Calculated properties

According to rev-vdW-DF2, monoclinic RbAsS2 in Cc, No. 9 has a formation energy of -0.68 eV per atom.
At the r2SCAN+D4 level, SbOBr in Pnma shows a formation energy of -1.11 eV per atom.
According to r²SCAN, LiScSn2 in P4/mmm has a formation energy of -0.51 eV per atom.
At the r2SCAN+rVV10 level, monoclinic AgWO3(OH)·H2O in P2_1, No. 4 shows a formation energy of -1.43 eV per atom.
At the r²SCAN level, orthorhombic Sc2Sn7 in Immm, No. 71 shows a formation energy of -0.27 eV per atom.
According to GGA-PBEsol, trigonal BaMg2NiH8 in P-3m1, No. 164 has a formation energy of -0.33 eV per atom.
At the r²SCAN level, monoclinic Sr2UN3Br in P2_1/c, No. 14 shows a formation energy of -1.59 eV per atom.
At the vdW-DF-cx level, tetragonal LiTlO2 in I4_1/amd, No. 141 shows a formation energy of -1.19 eV per atom.
At the r²SCAN level, trigonal BaZnSbH in P3m1, No. 156 shows a formation energy of -0.82 eV per atom.
According to r2SCAN+U, monoclinic Li6AlCrO4F4 in P2/m, No. 10 has a formation energy of -2.95 eV per atom.
According to r²SCAN, WO3 in R-3c has a formation energy of -2.25 eV per atom. Experiment gives WO3 (monoclinic, P21/c) a formation enthalpy of -842.7 kJ/mol (298 K).
According to r²SCAN, orthorhombic Cd(OH)F in P2_12_12_1, No. 19 has a formation energy of -1.70 eV per atom.
At the r²SCAN level, rhombohedral BaCN2 in R3m, No. 160 shows a formation energy of -0.90 eV per atom. When BaCN2 (phase not stated) is measured, the formation enthalpy is -63.6 kcal/mol (298 K).
According to r²SCAN, hexagonal BaTiS3 in P63/mmc has a formation energy of -1.94 eV per atom.
At the r²SCAN level, trigonal Ta3Al5C2 in P-3m1, No. 164 shows a formation energy of -0.30 eV per atom.
At the r²SCAN level, orthorhombic ZrSb2 in Pnma, No. 62 shows a formation energy of -0.63 eV per atom.
At the r2SCAN+rVV10 level, Lu2ZnSe4 in Fd-3m shows a formation energy of -1.70 eV per atom.
At the r²SCAN level, tetragonal Sc2Mo in I4/mmm, No. 139 shows a formation energy of 0.21 eV per atom.
At the r2SCAN+rVV10 level, NaLiS in Pnma shows a formation energy of -1.41 eV per atom.
According to r²SCAN, cubic RhPd3Be4 in Im-3m, No. 229 has a formation energy of -0.65 eV per atom.
According to GGA-PBEsol, tetragonal Tc2RhSi2 in I4/mmm, No. 139 has a formation energy of -0.56 eV per atom.
According to r2SCAN+rVV10, Ag2InRhF8 in P2 has a formation energy of -1.90 eV per atom.
At the GGA-PBEsol level, trigonal YScSe2 in P-3m1, No. 164 shows a formation energy of -1.74 eV per atom.
At the r2SCAN+rVV10 level, orthorhombic CsCuO in Imma, No. 74 shows a formation energy of -1.00 eV per atom.
According to r2SCAN+rVV10, orthorhombic NaZr2Pt3Sb3 in Imm2, No. 44 has a formation energy of -0.97 eV per atom.
According to r²SCAN, orthorhombic NiPt3Be2 in Cmcm, No. 63 has a formation energy of -0.50 eV per atom.
At the r²SCAN level, RbMnSb in P4/nmm shows a formation energy of -0.53 eV per atom.
At the r²SCAN level, trigonal Co8S9Cl60 in P3, No. 143 shows a formation energy of -0.50 eV per atom.
According to r2SCAN+D4, orthorhombic AgGeTeI in Pmn2_1, No. 31 has a formation energy of -0.13 eV per atom.
At the r²SCAN level, rhombohedral Y2P in R-3m, No. 166 shows a formation energy of -1.19 eV per atom.
At the r2SCAN+rVV10 level, Hf4CuP in P4/mcc shows a formation energy of -0.59 eV per atom.
According to r²SCAN, monoclinic LiTlCdO3 in C2/m, No. 12 has a formation energy of -1.24 eV per atom.